First-principles data

| formula | symmetry | case | theory | remark | ΔE_sub [eV] |
|---|---|---|---|---|---|
| pyrite-type iridium disulphide | - | niobium at the iridium position, 1 of 8 replaced | PBEsol | - | -1.89 |
| Ta3AlC2 MAX phase | - | silicon at the aluminum position, 1 of 8 replaced | MACE-MPA-0 (machine-learned potential) | - | 0.49 |
| cubic hafnium(IV) silicate (HfSiO4) | #216 | boron at the silicon position, 1 of 4 replaced | MS2 | doubtful: it includes the strain energy of another functional's geometry | 4.34 |
| trigonal TaMoS3Te | #156 | indium at the tantalum position, 1 of 4 replaced | r2SCAN+D3(BJ)-ATM | - | 3.59 |
| Ca3GeO | Imma | Sb substituting for Ge, 1 in 6 | PBEsol | - | -0.53 |
| BaHg | Pm-3m | Zn substituting for Hg, 1 in 16 | PBE | - | 0.75 |
| LiNO3 | R-3c | Co substituting for Li, 1 in 8 | PBEsol | doubtful | 3.87 |
| monoclinic YSc2N3 | #12 | oxygen at the nitrogen position (site 2 of 2), 1 of 15 replaced | MACE-MPA-0 (machine-learned potential) | - | -3.51 |
| monoclinic GaAl3PSb2As | #6 | tellurium at the antimony position (next to 4 Al), 1 of 8 replaced | PBEsol | doubtful | 0.14 |
| C | Fd-3m | O substituting for C, 1 in 54 | PBE | - | 5.43 |
| orthorhombic SnSi3C2Ge2 | #25 | antimony at the germanium position (2-fold site), (001) biaxial strain ε_∥ = +3% (ordered-cell indexing), 1 of 8 sublattice sites | PBEsol | - | 0.06 |
| orthorhombic Ge2SSe | #31 | iodine at the sulfur position, 1 of 8 replaced | r2SCAN+rVV10 | doubtful: it includes the strain energy of another functional's geometry | 1.29 |
| 2H-MoS2 | P63/mmc | W substituting for Mo, under +1.5% of biaxial strain in the (0001) plane, 1 in 8 | PBE+D3(BJ) | - | 0.14 |
| hexagonal TaWN2 | #187 | oxygen at the nitrogen position, 1 of 18 replaced | r2SCAN | - | -0.30 |
| tetragonal hafnium dioxide (HfO2) | #137 | tantalum at the hafnium position, (001)-oriented, in-plane biaxial strain of +0.5%, 1 of 8 sites doped | MACE-MPA-0 (machine-learned potential) | - | 2.00 |
| TiGeSi | F222 | Zn substituting for Si, 1 in 12 | r2SCAN | - | 0.70 |